When In3BiSb2S6 (Cm) is calculated with LDA, the heat of formation is -0.35 eV atom⁻¹.
We ran PET-OMat-S (machine-learned potential) on Nb4Co5Ni3 (Pm) and found that its heat of formation is -0.16 eV atom⁻¹.
We ran r2SCAN on Cu5AuAg2In6Sn2 (Fmm2) and found that its heat of formation is 0.02 eV atom⁻¹.
When Y6Zn3Si2Ge (C2/m) is calculated with r2SCAN+D3(BJ), the heat of formation is -0.57 eV atom⁻¹.
When TaAu5 (C2/m) is calculated with LDA (remark: doubtful: it includes the strain energy of another functional's geometry), the heat of formation is 0.01 eV atom⁻¹.
We ran PBEsol on RbICl (Cmcm) and found that its heat of formation is -1.32 eV atom⁻¹.
When Sc4Ge3 (I-43d) is calculated with PBEsol, the heat of formation is -0.89 eV atom⁻¹.
We ran PET-OMat-S (machine-learned potential) on ordered Ag2GeS2Te0.5Se0.5 (Cm) and found that its heat of formation is -0.20 eV atom⁻¹.